{"formula": "Fe2STe", "case": "sheet, +1.2% uniaxial strain in its plane, at right angles to a shortest lattice vector", "xc": "WC", "remark": "doubtful", "vacuum work function [eV]": 4.31}
{"formula": "CeZr", "sg": "R-3m", "case": "+1% biaxial strain in the (0001) plane", "xc": "SevenNet-0 (machine-learned potential)", "energy relative to the unstrained structure [meV/atom]": 0.168, "average in-plane stress (tensile positive) [GPa]": 0.095}
{"formula": "Gd2O3", "sg": "P-4m2, No. 115", "measured": "Gd2O3 (phase not stated): formation enthalpy -1816 kJ/mol (from heat of combustion of Gd metal, per Gd atom)", "xc": "DFT (PBEsol)", "formation energy from the elements [eV atom⁻¹]": -3.37}
{"formula": "Ba2O6TiZr", "sg": "Fm-3m, No. 225", "xc": "DFT (PBE)", "static εr": 394.4}
{"formula": "LiPZn", "sg": "F-43m, No. 216", "case": "-0.5% uniaxial strain along [001]", "xc": "DFT (LDA)", "energy relative to the unstrained structure [meV/atom]": 0.142, "tension-positive uniaxial stress [GPa]": -0.601}
{"formula": "LiMn4NaS8", "sg": "F-43m, No. 216", "xc": "MACE-MPA-0 (machine-learned potential)", "volume [Å³ per atom]": 18.4}
{"formula": "HfTiO4", "sg": "Pnc2", "case": "-2.4% biaxial strain in the (001) plane", "measured": "unstrained HfTiO4 (Pbcn): density 7.21 g/cm³", "xc": "DFT (PBE)", "lattice parameter a [Å]": 4.955, "lattice parameter b [Å]": 4.674, "unit-cell parameter c [Å]": 5.893, "calculated density [g/cc]": 7.066, "average nearest-neighbor distance ⟨dNN⟩ [Å]": 1.908, "distance from oxygen to the closest atom in its first coordination shell [Å]": 1.847}
{"formula": "Al3InN4", "sg": "Cm", "case": "-1.5% uniaxial strain along [010]", "xc": "DFT (r2SCAN)", "d_max from In to its first coordination shell [Å]": 2.119, "average lateral strain [%]": 0.370}
{"formula": "cubic CaTiO3", "sg": "Pm-3m", "measured": "CaTiO3 (orthorhombic perovskite, Pnma): smallest direct gap 3.5 eV (Gamma-Gamma, approximate)", "xc": "PBEsol0", "calculated min. direct gap [eV]": 4.498}
{"formula": "C2SiSn", "sg": "P-6m2, No. 187", "xc": "r2SCAN+rVV10", "calculated density [g/cc]": 4.163, "average nearest-neighbor distance ⟨dNN⟩ [Å]": 1.945, "lattice parameter a [Å]": 3.368, "unit-cell parameter c [Å]": 6.934, "average distance from the Sn site to its 3 nearest neighbors [Å]": 1.945}
{"formula": "BaCuO3Sr", "sg": "Imm2, No. 44", "case": "-1.5% biaxial strain in the (001) plane", "xc": "DFT (PBEsol)", "calculated VBM–CBM gap [eV]": 0.00}
{"formula": "MoReS4", "case": "sheet", "xc": "MACE-MPA-0 (machine-learned potential)", "formation energy from the elements [eV atom⁻¹]": -0.67}